Calculated properties

* TiCr2S6 (titanium chromium sulfide) [C2/m, No. 12], uniaxially strained by +1.5% along [010], zero transverse strain: hybrid DFT (HSE06) calculated band gap 0.0 eV
* Si3O4 [P21/c, No. 14]: HSE12s calculated band gap 1.0 eV
* GdO2 (gadolinium oxide) [Fm-3m, No. 225]: PBEsol+U calculated band gap 0.0 eV
* Au5Al [P4/mmm], +1.6% biaxial strain in the (001) plane, other dimensions held: DFT (PBEsol) calculated band gap 0.0 eV
* Al3BAs4 [Cm]: r2SCANh calculated band gap 1.6 eV
* AuAgGeO2 [C2/c, No. 15], in the AgAuSnO2 lattice: hybrid DFT (HSE06) calculated band gap 2.4 eV
* ScCN2F [Cmcm, No. 63]: M05-2X calculated band gap 6.0 eV
* NiIrCu6 [P4/mmm]: HSEsol calculated band gap 0.0 eV